DD-PBE0 on HSE06 geometries run on low quartz (SiO2), sulfur on the oxygen site (S_O), charge +1, spin 1/2, about C1 symmetry, nucleus: O with 2 Si at 1.62 Å, 3.11 Å from the atom with the most spin finished: ¹⁷O isotropic hyperfine coupling constant = -9.06 MHz, anisotropic part b of the ¹⁷O hyperfine interaction (A∥ = a_iso + 2b) = -2.76 MHz, eQV_zz/h at the ¹⁷O nucleus = -5.44 MHz, Voronoi spin population of the atom = 0.018 electrons
PBEsol on HSE06 geometries run on monoclinic HfO2 (space group P2_1/c), oxygen–silicon complex (O_i–Si_Hf), charge +1, spin 1/2, about C1 symmetry, nucleus: O with 4 Hf at 2.12 to 2.24 Å, 3.58 Å from the atom with the most spin finished: ¹⁷O isotropic hyperfine coupling constant = -4.33 MHz, anisotropic part b of the ¹⁷O hyperfine interaction (A∥ = a_iso + 2b) = -4.42 MHz, eQV_zz/h at the ¹⁷O nucleus = -0.75 MHz, Voronoi spin population of the atom = 0.027 electrons
DD-PBE0 on HSE06 geometries run on α-Al2O3, magnesium on the aluminum site (Mg_Al), charge +1, spin 1, about C1 symmetry, nucleus: O with 3 Al at 1.84 to 1.92 Å and 1 Mg at 1.96 Å, 4.25 Å from the atom with the most spin finished: ¹⁷O isotropic hyperfine coupling constant = -5.94 MHz, anisotropic part b of the ¹⁷O hyperfine interaction (A∥ = a_iso + 2b) = -6.81 MHz, Voronoi spin population of the atom = 0.074 electrons